Computed values

Crystal & Symmetry & System & Functional & Remark & Surface energy [J/m²] & experimental value \\
\hline
hcp gold(11-20) slab & - & 8.5 Å thick layer & EAM (force field) & - & 1.5 & Au (Fm-3m): mean surface energy 1.37 J/m² (measurement temperature uncertain) \\
BiBaS$_2$F(100) slab & P4/nmm & 10.5 Å thick layer & vdW-DF3-opt1 & doubtful: it includes the strain energy of another functional's geometry & 0.7 & - \\
ZrS & P4/nmm & (100) surface, 16.1 Å film & LDA & doubtful: it includes the strain energy of another functional's geometry & 1.6 & - \\
CrNbTe$_5$(100) slab & P2$_1$/m & 8.8 Å thick layer & PBEsol & - & 0.6 & - \\
MnTi$_2$Zr(110) slab & P4/mmm & 4.2 Å thick layer & HSEsol & doubtful: it includes the strain energy of another functional's geometry & 2.1 & - \\
BeCN2 & I-4m2 & (100) surface, 8.9 Å film & PBEsol & - & 0.5 & - \\
Sn$_6$CuAu$_5$(10-10) slab & P-31m & 12.9 Å thick layer & PBEsol & - & 0.8 & - \\
IrYb(110) slab & Pm-3m & 13.9 Å thick layer & N12 & - & 1.4 & - \\
Ru$_4$WTi$_5$(110) slab & P4/mmm & 8.6 Å thick layer & r2SCAN+SOC & doubtful: it includes the strain energy of another functional's geometry & 2.8 & - \\
MgPdF6 & R-3 & (10-10) surface, 7.2 Å film & HISS & doubtful: it includes the strain energy of another functional's geometry & 1.8 & - \\
MoNb$_2$HfC$_4$(010) slab & C2/m & 6.3 Å thick layer & HSE06 & doubtful: it includes the strain energy of another functional's geometry & 3.1 & - \\
PbCa(110) slab & P4/mmm & 12.6 Å thick layer & r2SCAN+rVV10 & doubtful: it includes the strain energy of another functional's geometry & 0.6 & - \\
Mo$_3$Ti$_2$Si$_3$(100) slab & Ibam & 9.6 Å thick layer & r2SCAN & - & 2.8 & - \\
Pt$_3$V$_2$(110) slab & I4/mmm & 5.7 Å thick layer & r2SCAN & - & 2.6 & - \\
PtCsF$_6$(11-20) slab & R-3m & 4.0 Å thick layer & PET-MAD-S 1.6 (machine-learned potential) & - & 0.1 & - \\
Mo$_2$WGe$_6$(010) slab & Immm & 12.3 Å thick layer & r2SCAN & - & 1.6 & - \\
alpha-molybdenum monoboride(100) slab & - & 6.2 Å thick layer & SevenNet-l3i5 (machine-learned potential) & - & 3.0 & - \\
PtIr$_2$Ti$_3$(101) slab & P4/mmm & 11.1 Å thick layer & HSE06 & doubtful: it includes the strain energy of another functional's geometry & 2.4 & - \\
AlPt$_2$(100) slab & Pnma & 10.8 Å thick layer & r2SCAN+SOC & doubtful: it includes the strain energy of another functional's geometry & 2.0 & - \\
ordered PdIn$_{0.5}$Ga$_{0.5}$(11-20) slab & P6$_3$/mmc & 8.3 Å thick layer & r2SCAN+SOC & doubtful: it includes the strain energy of another functional's geometry & 1.2 & - \\
YAu & Cmcm & (100) surface, 5.5 Å film & PET-OMat-S (machine-learned potential) & - & 1.0 & - \\
MoTa$_7$(11-20) slab & R-3m & 4.6 Å thick layer & PBEsol & - & 2.7 & - \\
MoV$_2$Si(110) slab & Ama2 & 9.6 Å thick layer & r2SCAN+D3(BJ) & doubtful: it includes the strain energy of another functional's geometry & 3.4 & - \\
BiSc$_2$Se(10-10) slab & R-3m & 5.7 Å thick layer & PBEsol & - & 1.0 & - \\